DFT results

| Crystal | Functional | Remark | Allen–Feldman thermal conductivity κAF at room temperature [W/m·K] | Thermal diffusivity a (T = 300 K) [mm²/s] |
|---|---|---|---|---|
| Al₂O₃-La₂O₃-BaO glass (molar ratio 41.9:29.1:29.1) | r2SCAN+rVV10 | a learned potential made the glass; this method failed its lab check; its conductivities tend to be low | 0.688 | 0.338 |